{"formula": "YRh4In6", "sg": "I-42m", "xc": "DFT-r2SCAN", "PDOS(EF) of yttrium 4d orbitals per eV per atom of Y": 0.48, "PDOS(EF) of rhodium 4d orbitals per eV per atom of Rh": 0.45, "PDOS(EF) of indium 5s orbitals per eV per atom of In": 0.052, "PDOS(EF) of indium 5p orbitals per eV per atom of In": 0.50}
{"formula": "Y2Sc6Zr", "sg": "P6/mmm", "xc": "DFT-r2SCAN", "PDOS(EF) of yttrium 4d orbitals per eV per atom of Y": 0.91, "PDOS(EF) of scandium 3d orbitals per eV per atom of Sc": 1.14, "PDOS(EF) of zirconium 4d orbitals per eV per atom of Zr": 1.06}
{"formula": "Li2BaCd2Ge2", "sg": "R-3m", "xc": "DFT-r2SCAN", "PDOS(EF) of barium 5d orbitals per eV per atom of Ba": 0.53, "PDOS(EF) of cadmium 4d orbitals per eV per atom of Cd": 0.009, "PDOS(EF) of germanium 4s orbitals per eV per atom of Ge": 0.008, "PDOS(EF) of germanium 4p orbitals per eV per atom of Ge": 0.30}
{"formula": "Ag5F6", "sg": "C2/m", "xc": "DFT-r2SCAN", "PDOS(EF) of silver 4d orbitals per eV per atom of Ag": 0.44, "PDOS(EF) of fluorine 2p orbitals per eV per atom of F": 0.19}
{"formula": "NbNi2Rh6", "sg": "C2/m", "xc": "DFT-r2SCAN", "PDOS(EF) of niobium 4d orbitals per eV per atom of Nb": 0.43, "PDOS(EF) of nickel 3d orbitals per eV per atom of Ni": 1.24, "PDOS(EF) of rhodium 4d orbitals per eV per atom of Rh": 1.09}
{"formula": "LaNiRhSnAs", "sg": "P4/nmm", "xc": "DFT-r2SCAN", "PDOS(EF) of lanthanum 5d orbitals per eV per atom of La": 0.86, "PDOS(EF) of lanthanum 4f orbitals per eV per atom of La": 0.10, "PDOS(EF) of nickel 3d orbitals per eV per atom of Ni": 0.87, "PDOS(EF) of rhodium 4d orbitals per eV per atom of Rh": 0.65, "PDOS(EF) of tin 5s orbitals per eV per atom of Sn": 0.042, "PDOS(EF) of tin 5p orbitals per eV per atom of Sn": 0.44}
{"formula": "Mg12InGa6", "sg": "R-3", "xc": "DFT-r2SCAN", "PDOS(EF) of indium 5s orbitals per eV per atom of In": 0.066, "PDOS(EF) of indium 5p orbitals per eV per atom of In": 0.44, "PDOS(EF) of gallium 4s orbitals per eV per atom of Ga": 0.11, "PDOS(EF) of gallium 4p orbitals per eV per atom of Ga": 0.48}
{"formula": "Zr4ZnAs", "sg": "P4/mcc", "xc": "DFT-r2SCAN", "PDOS(EF) of zirconium 4d orbitals per eV per atom of Zr": 0.92, "PDOS(EF) of zinc 3d orbitals per eV per atom of Zn": 0.027, "PDOS(EF) of arsenic 4s orbitals per eV per atom of As": 0.016, "PDOS(EF) of arsenic 4p orbitals per eV per atom of As": 0.10}
{"formula": "Mg2Cu2Si", "sg": "C2/c", "xc": "DFT-r2SCAN", "PDOS(EF) of copper 3d orbitals per eV per atom of Cu": 0.066, "PDOS(EF) of silicon 3p orbitals per eV per atom of Si": 0.32}
{"formula": "HfV3Ga2N2", "sg": "P3m1", "xc": "DFT-r2SCAN", "PDOS(EF) of hafnium 5d orbitals per eV per atom of Hf": 0.38, "PDOS(EF) of vanadium 3d orbitals per eV per atom of V": 1.12, "PDOS(EF) of gallium 4s orbitals per eV per atom of Ga": 0.025, "PDOS(EF) of gallium 4p orbitals per eV per atom of Ga": 0.15, "PDOS(EF) of nitrogen 2p orbitals per eV per atom of N": 0.093}
{"formula": "La2NiAu3Ge4", "sg": "P-4m2", "xc": "DFT-r2SCAN", "PDOS(EF) of lanthanum 5d orbitals per eV per atom of La": 0.61, "PDOS(EF) of lanthanum 4f orbitals per eV per atom of La": 0.097, "PDOS(EF) of nickel 3d orbitals per eV per atom of Ni": 0.78, "PDOS(EF) of gold 5d orbitals per eV per atom of Au": 0.11, "PDOS(EF) of germanium 4s orbitals per eV per atom of Ge": 0.056, "PDOS(EF) of germanium 4p orbitals per eV per atom of Ge": 0.36}
{"formula": "Sc2GeS", "sg": "R-3m", "xc": "DFT-r2SCAN", "PDOS(EF) of scandium 3d orbitals per eV per atom of Sc": 0.25, "PDOS(EF) of germanium 4s orbitals per eV per atom of Ge": 0.001, "PDOS(EF) of germanium 4p orbitals per eV per atom of Ge": 0.22, "PDOS(EF) of sulfur 3p orbitals per eV per atom of S": 0.040}
{"formula": "W3As4", "sg": "C2/m", "xc": "DFT-r2SCAN", "PDOS(EF) of tungsten 5d orbitals per eV per atom of W": 0.77, "PDOS(EF) of arsenic 4s orbitals per eV per atom of As": 0.020, "PDOS(EF) of arsenic 4p orbitals per eV per atom of As": 0.15}
{"formula": "FeP2O7", "sg": "P2_1/c", "xc": "r2SCAN+U", "PDOS(EF) of iron 3d orbitals per eV per atom of Fe": 0.061, "PDOS(EF) of phosphorus 3p orbitals per eV per atom of P": 0.005, "PDOS(EF) of oxygen 2p orbitals per eV per atom of O": 0.42}
{"formula": "Ba4RhSn", "sg": "C2/c", "xc": "DFT-r2SCAN", "PDOS(EF) of barium 5d orbitals per eV per atom of Ba": 0.35, "PDOS(EF) of rhodium 4d orbitals per eV per atom of Rh": 0.17, "PDOS(EF) of tin 5s orbitals per eV per atom of Sn": 0.009, "PDOS(EF) of tin 5p orbitals per eV per atom of Sn": 0.22}
{"formula": "Sr2GaTeSe5", "sg": "Cmc21", "xc": "r2SCAN+rVV10", "PDOS(EF) of strontium 4d orbitals per eV per atom of Sr": 0.020, "PDOS(EF) of gallium 4s orbitals per eV per atom of Ga": 0.045, "PDOS(EF) of gallium 4p orbitals per eV per atom of Ga": 0.042, "PDOS(EF) of tellurium 5s orbitals per eV per atom of Te": 0.005, "PDOS(EF) of tellurium 5p orbitals per eV per atom of Te": 0.23, "PDOS(EF) of selenium 4p orbitals per eV per atom of Se": 0.046}